* gas-phase dissociative electron attachment e⁻ + Mn(OH)(acac) → Mn(OH) + acac⁻, acac: acetylacetonato: ωB97M-V//ωB97X-D3(BJ) (remark: not checked against measurements) Eth (thermochemical, 0 K) 1.78 eV
* amorphous In-Ga oxide (In:Ga = 1:5), Ga atom (bonded to 4 O at 1.84 to 1.88 Å) (the lower in coupling of 2 such), defect-free, quenched sample 6: HSE06 on r²SCAN geometries (remark: such values missed their lab check; a learned potential made the glass) C_Q (e²qQ/h) of ⁷¹Ga 9.7 MHz
* gaseous GeMeCl3, name: trichloro(methyl)germane: G0W0@ωB97X-D3(BJ)//ωB97X-D3(BJ) binding energy of occupied level 1, counted from the highest, with levels of like energy grouped 11.8 eV, binding energy of occupied level 2, counted from the highest, with levels of like energy grouped 12.0 eV, binding energy of occupied level 3, counted from the highest, with levels of like energy grouped 12.5 eV, binding energy of occupied level 4, counted from the highest, with levels of like energy grouped 14.0 eV, binding energy of occupied level 5, counted from the highest, with levels of like energy grouped 15.6 eV, binding energy of occupied level 6, counted from the highest, with levels of like energy grouped 18.0 eV
* c-BN, Cu on B's site, charge 0, spin 1, about C2v symmetry, nucleus: N with 3 B at 1.49 to 1.53 Å and 1 Cu at 1.79 Å, 1.79 Å from the atom with the most spin, mean of 2 alike: PBEsol on HSE06 geometries ¹⁴N isotropic hyperfine coupling constant 1.49 MHz, axial part b of the ¹⁴N hyperfine interaction (A∥ = a_iso + 2b) 3.24 MHz, ¹⁴N quadrupole coupling constant e²qQ/h -1.42 MHz, Voronoi spin population of the atom 0.132 electrons